First-principles data

Formula  System  Theory  Remark  Result
a-SiCN:H (39 at.% H, Si₃₆N₂₂C₂₈H₅₄)  reaction Si-H + CH3OH → Si-OCH3 + H2 of one molecule with one Si-H bond, at one 1.49 Å bond picked for a low product, with the attacked Si bonded to 1 H, 1 N and 2 C, and the leaving H to 1 Si  r²SCAN+rVV10  the glass is a bond-switching model  ZPVE contribution to the reactant-complex energy (w.r.t. the infinitely separated molecule and glass) 0.04 eV; zero-point correction to ETS, with the free gas and the empty glass as reference -0.06 eV; ZPE correction to the reaction energy (relative to the free gas and the empty glass, by-product removed to the gas phase) -0.21 eV
Si(111):H (1 H per top Si) + 1.7 HCl/nm²  recoil ejection of SiH2 from the surface, SiH₂ with 2 Si-Si bonds to the surface given 6.658 eV of translational energy straight out along the normal, its Si starting 0.93 Å under the highest atom, single run in a 1.15 nm² cell at 0 K  r²SCAN molecular dynamics  -  highest force resisting detachment of SiH₂ from the surface 3.45 eV/Å; outward normal displacement Δz of SiH₂ at the force maximum 1.13 Å; ejection angle from the surface normal as the SiH₂ clears the surface 7 degrees; E_trans,∥(SiH₂) on clearing the surface 0.01 eV; internal kinetic energy of SiH₂ at the moment of escape 0.00 eV; lattice kinetic energy as the departing SiH₂ clears the slab 0.45 eV
SiMe4 adsorbed on dried amorphous SiO2, with strained, exposed Si and 1.4 free OH per nm²  intact molecule, surface coverage 0.69 nm^-2  rev-vdW-DF2//r²SCAN+rVV10  the same calculation in r2SCAN+rVV10 missed its lab check; one small patch, and a learned potential made the glass; the surface is metastable, as it has a lower form  binding energy to the surface (negative if bound) -0.41 eV
wurtzite AlN containing 33.3 at.% yttrium relative to total cations  (0001) film, in-plane biaxial strain -2%, a single quasi-random Al₃₂Y₁₆N₄₈ configuration  r2SCAN  not checked against measurements  static dielectric constant perpendicular to c at fixed strain 10.35; static relative permittivity εr along c at constant strain 12.66
gas-phase reaction InH2(OiPr) → InH2 + OiPr  -  PBE0-D3(BJ)  not checked against measurements  BDE_298 315.5 kJ mol⁻¹; entropy of reaction, ΔS_rxn (T = 298 K, P = 1 bar) 161 J/(mol K)
HF on the pristine bixbyite In₂O₃ (111) surface  intact molecule, surface coverage 0.56 nm^-2  RPA+rSE@PBEsol//r²SCAN+rVV10  not checked against measurements; at best metastable, as a reacted form is lower in r2SCAN+rVV10  binding energy to the surface (negative if bound) -0.26 eV
water-solvated GeH(OH)₂-GeH₃  before the bond indicated by the dash is attacked  B3LYP-D4/C-PCM  -  Ge–Ge distance to the leaving group 2.439 Å
adsorbed Bi atom (Bi_ad) on free-standing monolayer 1T-ZrS₂  -  r²SCAN+rVV10 + SOC  its spin or shape changed in this method; such values missed their lab check  (2+/+) level relative to the valence band maximum 0.40 eV; (2+/+) level's depth below the conduction band minimum 1.10 eV; (+2/+1) transition level referenced to vacuum -6.36 eV; (+/0) level relative to the valence band maximum 1.28 eV; (+/0) level's depth below the conduction band minimum 0.22 eV; (+1/0) transition level referenced to vacuum -5.48 eV